Computed values

## Ga₅NP₂As₂ [Imm2], neutral Ga vacancy defect (next to 1 As and 3 P), vs. pure elements, 30 atoms/cell
SOGGA results
remark: doubtful: it includes the strain energy of another functional's geometry
formation enthalpy: 2.98 eV

## Pt₄TiS₃Se₇ [P3m1], neutral Se vacancy defect (site 1 of 7), vs. pure elements, 45 atoms/cell
HSE06+D3(BJ) results
remark: doubtful: it includes the strain energy of another functional's geometry
formation enthalpy: 2.39 eV